{"formula": "amorphous-phase InGaZnO₄", "case": "O atom (neighbours In at 2.04 Å (which has 4 O), Zn at 2.08 Å (5 O), In at 2.10 Å (6 O)), quenched structure 5, no defects, broadening of 1 eV, energy axis shifted so the ZnO peak matches experiment", "xc": "r2SCAN with a full core hole", "remark": "such values missed their lab check; a learned potential made the glass", "E_onset (O K-edge, σ = 0.25 Mb) [eV]": 531.37, "normalized first moment of the O K-edge XAS spectrum over 528–548 eV [eV]": 538.31, "photon energy of the 1st of 4 absorption maxima at the oxygen K edge [eV]": 533.0, "position of the 2nd of 4 oxygen K-edge absorption peaks [eV]": 538.5, "photon energy at the 3rd of 4 O K-edge absorption maxima [eV]": 540.3, "energy of the 4th of 4 peaks in the oxygen K-edge X-ray absorption spectrum [eV]": 544.3}